{"formula": "CsCrCl3", "sg": "No. 15", "xc": "r²SCAN+U+rVV10 shifted to the HSE06 gap", "onset of direct absorption at 1 per μm [eV]": 3.28, "calculated onset above band gap [eV]": 0.05, "onset of direct absorption at 10 per μm [eV]": 5.92, "direct absorption at 589 nm [per μm]": 0.00, "efficiency of an ideal solar cell 0.5 μm thick by direct absorption [%]": 1.1}
{"formula": "YMn4Ga8", "sg": "No. 139", "xc": "r2SCAN", "formation energy [eV per atom]": -0.29}
{"formula": "ZrNb2Sn", "sg": "No. 63", "xc": "r2SCAN", "reflectance (450 nm) [%]": 51, "reflectance (550 nm) [%]": 53, "reflectance (633 nm) [%]": 56, "reflectance (650 nm) [%]": 56}
{"formula": "Ni2PdGa3", "sg": "P4/mmm", "xc": "r2SCAN", "electrons per atom (filled shells, Ni 3d)": 8.9, "band centre from the Fermi level (filled shells, Ni 3d) [eV]": -2.18, "electrons per atom (filled shells, Pd 4d)": 9.3, "band centre from the Fermi level (filled shells, Pd 4d) [eV]": -3.77, "electrons per atom (filled shells, Ga 4s)": 1.0, "band centre from the Fermi level (filled shells, Ga 4s) [eV]": -7.87}
{"formula": "CaNi2Sn2", "sg": "No. 12", "xc": "r2SCAN", "shear modulus [GPa]": 19.9, "Young's modulus [GPa]": 54.9, "Poisson ratio": 0.38, "density [g/cm³]": 6.49, "hydrostatic bulk modulus [GPa]": 75.4, "universal anisotropy index": 3.5}
{"formula": "Pd7GaAs2", "sg": "No. 139", "xc": "r2SCAN", "volume [Å³ per atom]": 15.9}
{"formula": "Zr2Rh5Ge", "sg": "Pbam", "xc": "r2SCAN", "nearest neighbours (Rh–Ge) [Å]": 2.56, "nearest neighbours (Zr–Rh) [Å]": 2.71}
{"formula": "Y3Cu2Si3", "sg": "No. 63", "xc": "r2SCAN", "colour CIELAB (L*)": 73, "colour CIELAB (a*)": 1, "colour CIELAB (b*)": 6, "colour CIELAB (C*)": 6}